ωB97M-V//r2SCAN+rVV10 with a CCSD(T) cluster correction run on α-cristobalite SiO2(101) with 4.9 single Si-OH groups per nm², reaction O-H* + SbCl3 → O-SbCl2* + HCl (first ligand exchange), A = 1.63 nm² per surface cell (remark: not checked against measurements) finished: adsorption energy before reaction (negative if bound) = -0.67 eV, net reaction energy including product desorption, from separated reactants to separated products = 0.09 eV, reaction energy excluding product desorption (separated reactants to adsorbed products) = -0.23 eV, desorption energy of the gaseous product = 0.32 eV
RPBE//r2SCAN+rVV10 run on clean Ge(001)-(2×1), reaction GeH3Cl(g) → GeH3* + Cl* (dissociative adsorption; the two halves go to facing atoms of two dimer rows) at whichever two nearby dimer atoms give the lowest path (bare Ge and bare Ge), A = 2.56 nm² per surface cell (remark: not checked against measurements) finished: adsorption energy before reaction (negative if bound) = 0.10 eV, ΔE_rxn from the separated reactants to the product = -0.82 eV, energy change from the separated reactants to the product, at the best site located = -1.11 eV
HSE06-D3(BJ)//r2SCAN+rVV10 run on (0001)-oriented β-Si3N4 with a mixed surface termination of Cl (6.0 per nm²) and NH (6.0 per nm²), etch step Cl2(g) → Cl (near the surface, with no covalent bond to it) + Cl (on the site's own Si), with the surface's Si-Cl parted, which frees Cl, where Cl isn't free, but shares its unpaired electron with Cl, 2.6 Å away (the first reaction of Cl2 near the Si-N back bond (to *N) of (*N)2(*NH)SiCl), surface area of 1.50 nm² per cell (remark: not checked against measurements) finished: adsorption energy before reaction (negative if bound) = -0.23 eV, ΔE from the separated reactants to the product = 2.07 eV